Simulation summary

| Compound | Space group | System | Functional | Remark | Result |
|---|---|---|---|---|---|
| HfPtS4 | P2/m | - | GW (G0W0 from PBE) | - | calculated direct gap E_g,dir 1.655 eV |
| Sr2ScNbO6 | P4/mmm | - | PBE | doubtful: it includes the strain energy of another functional's geometry | E_form -3.02 eV/atom |
| ordered Hf0.5Zr0.5SSe | C2 | - | PBEsol | - | cell volume per atom 30.1 Å3/atom |
| Pb3SnSTe3 | P4/mmm | (001) plane strained biaxially by +1% | LDA | - | cell volume per atom 30.4 Å3/atom |
| PtAgCuAl | Pmmm | +1.6% [010] uniaxial strain, lateral dimensions fixed | PBEsol | - | electronic density of states near the Fermi level (within about 0.2 eV) 0.381 states/eV per atom; mean Fermi speed 6.951 10⁵ m/s; strain energy E_s 2.381 meV atom⁻¹; uniaxial stress σ (positive in tension) 3.394 GPa |
| TaTi2SnSe8 | P2/m | - | PBE+D3(BJ) | - | cell volume per atom 22.5 Å3/atom |
| NbSnS4 | P-6m2 | - | r²SCAN+rVV10 | - | electronic density of states near the Fermi level (within about 0.2 eV) 0.533 states/eV per atom |
| CdZn5S3Se3 | Cm | - | PBEsol | - | calculated direct gap E_g,dir 1.365 eV |
| Ag | Fm-3m | - | WC+SOC | - | mean Fermi speed 14.16 10⁵ m/s |
| Al2Te3 | R3 | +1.5% shear strain between [1-100] and [0001] | PBE | - | CBM effective mass 0.16 m_0 |
| In2GaSb3 | Imm2 | - | PET-MAD-S 1.6 (machine-learned potential) | - | bulk modulus B 44 GPa |
| LiBaAs | P-6m2 | - | HSE06 | - | calculated energy gap 1.23 eV |